DFT results

With AM05, we obtain for Al5N2As3 (Cm) (remark: doubtful: it includes the strain energy of another functional's geometry) an energy of formation of -0.55 eV/atom. With PET-OMAD-S (machine-learned potential), we obtain for BeZn2STeSe (C2) an energy of formation of -0.61 eV/atom. Calculations on ScCu2Ga4 (R-3m) with r2SCAN+SOC yield an energy of formation of -0.32 eV/atom. Calculations on BeZnPb2P2As2 (P1) with PET-OMat-S (machine-learned potential) yield an energy of formation of -0.02 eV/atom. With DFT (PBEsol), we obtain for SnGe5 (P63mc) an energy of formation of 0.05 eV/atom. Calculations on NbTi2Mo (Fm-3m) with hybrid DFT (HSE06) (remark: doubtful: it includes the strain energy of another functional's geometry) yield an energy of formation of 0.14 eV/atom. Calculations on ordered Mg0.5Cd0.25Hg0.25Se (I-4) with hybrid DFT (HSE06) yield an energy of formation of -0.97 eV/atom. Calculations on ordered Sr0.5Ca0.5F (R-3m) with DFT (r2SCAN) yield an energy of formation of -3.11 eV/atom. With SG4, we obtain for K3H2F (Immm) an energy of formation of -0.96 eV/atom. Calculations on TiCdGa2 (P4/mmm) with MS-PBEl yield an energy of formation of -0.28 eV/atom. Calculations on SrCr2C2 (I4/mmm) with DFT (r2SCAN) yield an energy of formation of -0.03 eV/atom. Calculations on NbAl7 (Fm-3m) with hybrid DFT (HSE06) (remark: doubtful: it includes the strain energy of another functional's geometry) yield an energy of formation of -0.11 eV/atom.